DFT results

With DFT (PBE), we obtain for the neutral nitrogen vacancy (next to 6 Ti) in ZrTi5N6 in C2/m (24-atom supercell) a near-Fermi-level density of states (DOS, window half-width ≈ 0.4 eV) of 0.429 states/eV per atom. With DFT (PBE), we obtain for a substitutional aluminum atom in white tin (tin) (x_Al = 3.12%) a near-Fermi-level density of states (DOS, window half-width ≈ 0.4 eV) of 0.526 states/eV per atom. Calculations on substitutional silver on the gold site in LaAu2Si2 in I4/mmm (1/10 substitution) with DFT (PBE) yield a near-Fermi-level density of states (DOS, window half-width ≈ 0.4 eV) of 0.286 states/eV per atom. With optB86b-vdW, we obtain for TiMo2SiC4 in P3m1 a near-Fermi-level density of states (DOS, window half-width ≈ 0.4 eV) of 0.500 states/eV per atom. Calculations on HfTi2N3 in P2/m with DFT (PBEsol) yield a near-Fermi-level density of states (DOS, window half-width ≈ 0.4 eV) of 0.412 states/eV per atom. Calculations on ZrHf5C2N4 in C2/m with DFT (PBEsol) yield a near-Fermi-level density of states (DOS, window half-width ≈ 0.4 eV) of 0.262 states/eV per atom and a formation energy referenced to the C2/m phases of ZrHf5N6 and ZrHf5C6 of -39.02 meV/atom. With DFT (PBEsol), we obtain for a neutral Li interstitial in NaLiGa8 in C2/m (30-atom cell) a near-Fermi-level density of states (DOS, window half-width ≈ 0.4 eV) of 0.222 states/eV per atom. With DFT (PBEsol), we obtain for Sr2TiNbO6 in P4/mmm a near-Fermi-level density of states (DOS, window half-width ≈ 0.4 eV) of 0.199 states/eV per atom.